Computed values

Crystal & Symmetry & Method & G_VRH [GPa] & VRH Young's modulus [GPa] & Highest phonon frequency at q = 0 for the cell used in the calculation [1/cm] & Mixing energy relative to Rb2LiBi and K2LiBi in the Cmcm structure [meV atom⁻¹] & νH & Isotropic aggregate VP [km/s] \\
\hline
KRb3Li2Bi2 & Pm & GGA-PBEsol & 6.84 & 17.47 & 410.5 & 1.978 & 0.276 & 2.396 \\